First-principles data

formula	functional	remark	result
Fm-3m CaO(100) on Cmce P(010)	r²SCAN+rVV10	-	work per unit area to separate the interface into two free surfaces 0.44 J/m^2; minimum distance across the interface d_min 3.23 Å; interface dipole Δ -0.57 eV
cubic CoSi2 (110) on cubic GaP (110)	r²SCAN+rVV10	this method failed a lab check: work of separation	work per unit area to separate the interface into two free surfaces 2.04 J/m^2
CuAu (101)/TaN-terminated TaN (11−21) (ε-TaN type)	r²SCAN+rVV10	-	reversible work per unit area to separate the interface into two free surfaces 2.57 J/m^2; work of adhesion (capped at twice the metal surface energy) 2.57 J/m^2; equilibrium contact angle 34 degrees; interface distance d_int 2.10 Å
cubic ZnSe (110) on M'-GdTaO4 (001)	r²SCAN+rVV10	-	work per unit area to separate the interface into two free surfaces 0.57 J/m^2; minimum distance across the interface d_min 1.96 Å; interface dipole Δ 0.52 eV
tetragonal ZrSiSe (001) on orthorhombic Ca2Si (100)	r²SCAN+rVV10	this method failed a lab check: work of separation	work per unit area to separate the interface into two free surfaces 0.83 J/m^2
CsCl-type PrCd (110) on rhombohedral BaTiO3 (11-20)	r²SCAN+rVV10	this method failed a lab check: work of separation	work per unit area to separate the interface into two free surfaces 2.22 J/m^2
tetragonal V8N (210) on tetragonal MgF2 (110)	r²SCAN+rVV10	this method failed a lab check: work of separation	work per unit area to separate the interface into two free surfaces 0.95 J/m^2
perovskite LaLuO3 (100) on double perovskite Ca3WO6 (10-1)	r²SCAN+rVV10	-	work per unit area to separate the interface into two free surfaces 2.41 J/m^2; minimum distance across the interface d_min 1.99 Å; interface dipole Δ -0.09 eV